crystal  symmetry  system  method  remark  result
Fe6GeO8  Fm-3m  at 6 GPa  AM05  -  volume per atom 11.3 A^3/atom
YScCTe  P63mc  -  HSE06  without LO-TO splitting  top zone-centre optical mode 513 cm^-1
BaCa₂Si₄SrZn₄  C2/m  -  PET-MAD-S 1.6 (machine-learned potential)  without LO-TO splitting  top zone-centre optical mode 311 cm^-1
C15 HfFe2  Fd-3m  -  r2SCAN  -  elastic constant C44 110.1 GPa; largest on-site spin moment 2.464 Bohr magnetons; Poisson's ratio from the Hill-averaged bulk and shear moduli 0.239; longitudinal wave speed cL in a polycrystal 5.062 km s⁻¹; shear sound speed (polycrystalline) 2.963 km s⁻¹; elastic Debye temperature θD 401.2 K
PuB12  Fm-3m  -  PBEsol  -  calculated energy band gap 0.00 eV
HfNb₂P  Cmcm  at 5 GPa  BEEF-vdW  -  volume per atom 17.0 A^3/atom
Ga5Al3As8  R3m  +1% uniaxial strain along [11-20]  r2SCAN  -  directionally averaged hole effective mass (harmonic mean) 0.188 m₀; energy relative to the unstrained structure 0.807 meV atom⁻¹; uniaxial stress (+ tensile, − compressive) 1.184 GPa
La2Au6Al  P-3m1  -1.6% uniaxial strain along [0001]  PBEsol  doubtful  energy relative to the unstrained structure 0.978 meV atom⁻¹